Computed values

CaIn2Te4 (I-42m, tetragonal) by r2SCAN meta-GGA → formation enthalpy -0.78 eV atom⁻¹